At the r²SCAN level, VCeN2 (space group Pmmn, orthorhombic) shows a modulus of rigidity (G) of 118 GPa and a tensile modulus of 296 GPa.
According to r²SCAN, Y5UN6 (space group C2/m) has a modulus of rigidity (G) of 120 GPa and a tensile modulus of 292 GPa.
According to r²SCAN, LaAg2Bi2 (space group Cmcm) has a modulus of rigidity (G) of 27 GPa and a tensile modulus of 70 GPa.
At the r²SCAN level, Be3Nb2Si (space group Fmmm, orthorhombic) shows a modulus of rigidity (G) of 144 GPa and a tensile modulus of 340 GPa.
At the r²SCAN level, ordered Hf0.5Zr0.5 (space group P4/mmm, tetragonal) (non-spin-polarized) shows a modulus of rigidity (G) of 39.8 GPa and a tensile modulus of 105 GPa.
At the r²SCAN+rVV10 level, GaAgTe2 (space group P-4m2, tetragonal) shows a modulus of rigidity (G) of 16 GPa and a tensile modulus of 44 GPa.
According to r²SCAN, ordered ZnTe0.25Se0.75 (space group R3m, rhombohedral) has a modulus of rigidity (G) of 29 GPa and a tensile modulus of 74 GPa.
According to r²SCAN, langasite-type TaGa3Sr3Si2O14 has a modulus of rigidity (G) of 51 GPa and a tensile modulus of 131 GPa.
According to r²SCAN+U, Fe2O5P (space group C2/c, monoclinic) has a modulus of rigidity (G) of 69 GPa and a tensile modulus of 183 GPa.
At the GGA-PBEsol level, HfAl7Ag8Te16 (space group I-4, tetragonal) shows a modulus of rigidity (G) of 15 GPa and a tensile modulus of 42 GPa.
At the r²SCAN level, Ti4NbN4 (space group I4/m) shows a modulus of rigidity (G) of 154 GPa and a tensile modulus of 388 GPa.
According to r²SCAN+rVV10, Pt3La4Te (space group P6_3/mmc, hexagonal) has a modulus of rigidity (G) of 30 GPa and a tensile modulus of 79 GPa.
According to r²SCAN, TiSrTeO6 (space group P312, trigonal) has a modulus of rigidity (G) of 47 GPa and a tensile modulus of 123 GPa.
At the r²SCAN level, Sn4CoFe (space group I422, tetragonal) shows a modulus of rigidity (G) of 53 GPa and a tensile modulus of 131 GPa.
At the r²SCAN+rVV10 level, Ni2BiTe2 (space group P6_3/mmc, hexagonal) shows a modulus of rigidity (G) of 25 GPa and a tensile modulus of 65 GPa.
At the r²SCAN+rVV10 level, FeIn31Te16S32 (space group Cm) shows a modulus of rigidity (G) of 13 GPa and a tensile modulus of 32 GPa.
At the r²SCAN level, InGaAl2O6 (space group C2/c) shows a modulus of rigidity (G) of 66 GPa and a tensile modulus of 168 GPa.
According to r²SCAN, Mg2GaSbO6 (space group R3) has a modulus of rigidity (G) of 92 GPa and a tensile modulus of 234 GPa.
According to r²SCAN, InPt5 (space group Cmmm, orthorhombic) has a modulus of rigidity (G) of 59 GPa and a tensile modulus of 164 GPa.
According to r²SCAN, FeCo3Al2 (space group P-3m1) has a modulus of rigidity (G) of 117 GPa and a tensile modulus of 292 GPa.
At the GGA-PBEsol level, Pd5Ti3 (space group P4/mmm, tetragonal) shows a modulus of rigidity (G) of 44 GPa and a tensile modulus of 123 GPa.
According to r²SCAN, Sn5O10P2 (space group P-1, triclinic) has a modulus of rigidity (G) of 12 GPa and a tensile modulus of 30 GPa.
At the r²SCAN level, Ga5PdTh (space group P4/mmm, tetragonal) shows a modulus of rigidity (G) of 52 GPa and a tensile modulus of 131 GPa.
At the r²SCAN level, Ba2CrNbO6 (space group P63/mmc) shows a modulus of rigidity (G) of 92 GPa and a tensile modulus of 228 GPa.
At the r²SCAN+rVV10 level, In2SeS2 (space group I4_1md, tetragonal) shows a modulus of rigidity (G) of 12 GPa and a tensile modulus of 31 GPa.
According to GGA-PBEsol, Ti2ScN3 (space group P-3m1, trigonal) has a modulus of rigidity (G) of 189 GPa and a tensile modulus of 461 GPa.
According to r²SCAN, Hf5Ge3 (space group P6_3/mcm, hexagonal) has a modulus of rigidity (G) of 82 GPa and a tensile modulus of 206 GPa.
At the r²SCAN level, Sn3InY2 (space group Amm2, orthorhombic) shows a modulus of rigidity (G) of 37 GPa and a tensile modulus of 93 GPa.
At the r²SCAN level, FeScGe (space group P-62m, hexagonal) shows a modulus of rigidity (G) of 73 GPa and a tensile modulus of 181 GPa.
According to r²SCAN, Pb3Zr2TiO9 (space group P3m1) has a modulus of rigidity (G) of 36 GPa and a tensile modulus of 99 GPa.
According to r²SCAN+rVV10, TiTe4 (space group P4/mcc, tetragonal) has a modulus of rigidity (G) of 24 GPa and a tensile modulus of 58 GPa.
According to r²SCAN, Zr3C2 (space group Fddd, orthorhombic) has a modulus of rigidity (G) of 112 GPa and a tensile modulus of 272 GPa.